DFT results

According to RPBE, the (11-20) surface of In2Bi (P63/mmc) has a surface energy per unit area of 0.18 J/m2.